HgInSb (space group P63/mmc) was studied in r2SCAN+rVV10, where its V/N equals 27 Å3/atom.